Calculated properties

pyrochlore In2Ge2O7 by LDA → average electron effective mass 0.21 m_0
K3Mo2O7I (P63/mmc), constrained to the K3Mo2O7Br lattice by PBEsol (remark: doubtful) → average electron effective mass 3.88 m_0